| crystal | symmetry | system | method | remark | result |
|---|---|---|---|---|---|
| Pb₂LaNbO₆ | C2/m | - | M06-SX | - | absorption edge at α = 10 μm⁻¹ 4.437 eV; reflectance (589 nm) 16.82 %; refractive index at a wavelength of 589 nm 2.390; k (589 nm) 0.000; refractive index at a wavelength of 193 nm 2.490; k (193 nm) 1.553 |
| TaTiCo₃Cu | R3m | - | r2SCAN+rVV10 | doubtful: the cells may be in different spin or electronic states, so their differences needn't come from the stated change | average volume per atom 12.3 Å^3/atom |
| SbOBr₃ | C2/m | - | rev-vdW-DF2 | - | E_f -0.78 eV per atom |
| FeRh2Al3 | P4/mmm | - | DFT-r2SCAN | - | cell parameter a 2.930 Å; c-axis lattice parameter 8.807 Å; volumetric mass density 7.524 g/cm3; average nearest-neighbor distance 2.512 Å |
| BaIrPb | P4/nmm | at 8 GPa | optB86b-vdW | - | average DOS within approximately ±0.2 eV of the Fermi level 0.711 states/eV per atom |
| InGaCdO₄ | R3m | on the lattice of InGaZnO4 | DFT-PBEsol | - | min. optical phonon freq. at Γ (imag. as negative) 48.93 cm^-1 |
| Zr3HfSe2Te6 | P2/m | - | mBEEF | doubtful: it includes the strain energy of another functional's geometry | E_f -1.06 eV per atom |
| Re₅In | Cmmm | - | DFT-PBEsol | - | elastic Debye temperature θ_D 288.1 K |